Calculated properties

formula, symmetry, system, theory, remark, calculated band gap [eV]
Cu3Fe, I4/mmm, cell parameters taken from FeIr3, DFT-LDA, -, 0.00
KO2I, C2/c, -, HSEsol, -, 2.43
C6H4Se4, P21/c, cell parameters taken from C6H4S4, TASK, -, 1.40
Hf3Pt4, I4/mmm, on the lattice of Ta3Pt4, DFT (PBEsol), -, 0.00
manganese selenate, Cmcm, "biaxial ε_∥ = -2.25%, (001) plane", HSE06 hybrid DFT, -, 2.82
BiAs5Se6Te3, P3m1, on the lattice of BiSb5Se6Te3, r2SCAN+D3(BJ), -, 0.26
MoCrPAs3, Cm, -, PBEsol+DMFT, -, 0.00
CsAg2OCl, P4/mmm, -, TPSSh, -, 1.14
C10H8N2S, P-1, at 1.5 GPa, HSE06+D3(BJ), -, 3.91
Cu2AgCo, P2/m, -, WC, -, 0.00
CdAg2GeSSe3, Aem2, -, HSE06 hybrid DFT, -, 1.05
Pb4H6Cl10Si4, P-1, pressurized to 1.5 GPa, HISS, -, 2.93
B4BiAsSb2, Amm2, "biaxial ε_∥ = -1.6%, (001) plane", HSE06 hybrid DFT, -, 0.91
Al4Ga4Se7S, P3m1, pressurized to 1.5 GPa, B3PW91, -, 2.09
Zn2Ba, Imma, -, SOGGA, -, 0.00
Mo2IrO6, P-3m1, at 5 GPa, DFT (PBEsol), not the ground state, 0.00